Computed values

PBEsol+DMFT gives rhombohedral PtPd2CoS6 (R-3) (on the lattice of CoPd2PtSe6) a calculated bandgap of 0.00 eV.